Computed values

GeSb2Se4 in R-3m, no. 166 | PET-OMAD-S (machine-learned potential) (remark: doubtful: it includes the strain energy of another functional's geometry) | E_form -0.07 eV atom⁻¹
GaTaS2Se2 in Pm | DFT-LDA (remark: doubtful: it includes the strain energy of another functional's geometry) | E_form -0.69 eV atom⁻¹